crystal & symmetry & system & method & remark & substitution energy [eV] \\
\hline
rhombohedral Gd-Y-Pt-Bi compound GdYPt$_2$Bi$_2$ & R3m, no. 160 & Lu replacing Y, substitution level 1/4 & MACE-MPA-0 (machine-learned potential) & - & 0.12 \\
SnPt2Se6 & C2/m & Br substituting for Se (next to 3 Pt), 1 in 18 & PET-OMAD-S (machine-learned potential) & doubtful: it includes the strain energy of another functional's geometry & 0.46 \\
perovskite CsCdF3 & - & In incorporated on the Cd sublattice, on 1 of 7 sublattice sites & PBE+D3(BJ) & doubtful: it includes the strain energy of another functional's geometry & 0.29 \\
rhombohedral Sb$_2$Te$_3$ & R$\bar{3}$m, no. 166 & I replacing Te (3-fold site), substitution level 1/21 & revTPSS & doubtful: it includes the strain energy of another functional's geometry & 0.17 \\